Computed values

## trigonal VHfSSe3 (P3m1, #156), +1% [1-100] uniaxial strain, lateral dimensions fixed
PBE+D3(BJ) results
mean distance to the nearest neighbour: 2.551 Å
shortest distance from Se to its first shell of neighbours: 2.519 Å
longest distance from Se to its first shell of neighbours: 2.644 Å

## orthorhombic V4ZrN5 (Immm, #71), +2.4% [100] uniaxial strain, lateral dimensions fixed
r2SCAN meta-GGA results
mean distance to the nearest neighbour: 2.057 Å
shortest distance from N to its first shell of neighbours: 2.029 Å
longest distance from N to its first shell of neighbours: 2.297 Å